Computed values

Calculations on Co<sub>2</sub>PdFe<sub>2</sub> (C2/m, #12) with optPBE-vdW yield a magnetic moment of 1.8 μB per atom.

With DFT (PBEsol), we obtain for FeIr<sub>3</sub> (I4/mmm, #139) a formation energy of 0.0 eV per atom.